Computed values

| Compound | System | Method | Remark | Result |
|---|---|---|---|---|
| perovskite CaTiO3 with 1 La for Ca and 1 Na for Ca in 8 formula units | lowest arrangement found, stress-free, space group Pm | GGA-PBEsol | not checked against measurements | softest optical mode frequency at Γ (40 atoms per cell, LO-TO splitting not included) 64 cm⁻¹; highest optical phonon frequency at q = 0 (40-atom cell, no non-analytical correction) 804 cm⁻¹ |
| perovskite CaTiO₃ with 1 Mg and 1 W both substituting for Ti per 8 formula units | most stable of the configurations tested, unstressed, P1 space group | GGA-PBEsol | not checked against measurements | softest optical mode frequency at Γ (40 atoms per cell, LO-TO splitting not included) 49 cm⁻¹; highest optical phonon frequency at q = 0 (40-atom cell, no non-analytical correction) 849 cm⁻¹ |
| Zn/Sb co-substituted rutile TiO₂ (2 Zn and 4 Sb per 12 f.u., each replacing one Ti) | lowest arrangement found, stress-free, space group Cmmm | GGA-PBEsol | not checked against measurements | softest optical mode frequency at Γ (36 atoms per cell, LO-TO splitting not included) 89 cm⁻¹; highest optical phonon frequency at q = 0 (36-atom cell, no non-analytical correction) 786 cm⁻¹ |
| 8-formula-unit perovskite BaTiO₃ cell containing 1 Mg in place of Ti and 1 vacant O site | lowest-energy configuration found, relaxed to zero stress, space group Cm | GGA-PBEsol | not checked against measurements | softest optical mode frequency at Γ (39 atoms per cell, LO-TO splitting not included) 92 cm⁻¹; highest optical phonon frequency at q = 0 (39-atom cell, no non-analytical correction) 852 cm⁻¹ |
| Mg-alloyed rock-salt CaO containing 2 Mg in place of Ca per 16 formula units | one quasi-random cell, stress-free, space group Fmmm | GGA-PBEsol | not checked against measurements | softest optical mode frequency at Γ (32 atoms per cell, LO-TO splitting not included) 144 cm⁻¹; highest optical phonon frequency at q = 0 (32-atom cell, no non-analytical correction) 502 cm⁻¹ |
| rutile TiO₂ with 1 Ti replaced by Sr and 1 oxygen vacancy in a supercell of 12 formula units | most stable of the configurations tested, unstressed, P1 space group | GGA-PBEsol | not checked against measurements; the rutile cell is probably only metastable; the rutile cell is partly reconstructed; the rutile cell can't hold a distortion that may lower it | softest optical mode frequency at Γ (35 atoms per cell, LO-TO splitting not included) 69 cm⁻¹; highest optical phonon frequency at q = 0 (35-atom cell, no non-analytical correction) 871 cm⁻¹ |
| perovskite SrZrO3 with 1 Ta for Zr and 1 N for O in 8 formula units | lowest arrangement found, stress-free, space group P1 | GGA-PBEsol | not checked against measurements | softest optical mode frequency at Γ (40 atoms per cell, LO-TO splitting not included) 67 cm⁻¹; highest optical phonon frequency at q = 0 (40-atom cell, no non-analytical correction) 876 cm⁻¹ |
| NaCl-type MgO supercell (16 f.u.) with 2 Al and 2 Li substituting for Mg | minimum-energy configuration among those examined, no residual stress, sp. gr. P4/mmm | GGA-PBEsol | not checked against measurements | softest optical mode frequency at Γ (32 atoms per cell, LO-TO splitting not included) 186 cm⁻¹; highest optical phonon frequency at q = 0 (32-atom cell, no non-analytical correction) 623 cm⁻¹ |
| Ruddlesden-Popper Sr4Ti3O10 with 1 Ba for Sr in 2 formula units | stress-free, space group Amm2 | GGA-PBEsol | not checked against measurements | softest optical mode frequency at Γ (34 atoms per cell, LO-TO splitting not included) 27 cm⁻¹; highest optical phonon frequency at q = 0 (34-atom cell, no non-analytical correction) 807 cm⁻¹ |
| (001)-oriented BaTiO₃/BaZrO₃ perovskite superlattice | 2 and 2 cation planes in turn, stress-free, space group Pnc2 | GGA-PBEsol | not checked against measurements | softest optical mode frequency at Γ (40 atoms per cell, LO-TO splitting not included) 65 cm⁻¹; highest optical phonon frequency at q = 0 (40-atom cell, no non-analytical correction) 804 cm⁻¹ |
| perovskite-phase BaTiO₃ with Mg occupying 1 of the Ti sites and La occupying 2 of the Ba sites in 8 formula units | lowest-energy configuration found, relaxed to zero stress, space group Cm | GGA-PBEsol | not checked against measurements | softest optical mode frequency at Γ (40 atoms per cell, LO-TO splitting not included) 51 cm⁻¹; highest optical phonon frequency at q = 0 (40-atom cell, no non-analytical correction) 783 cm⁻¹ |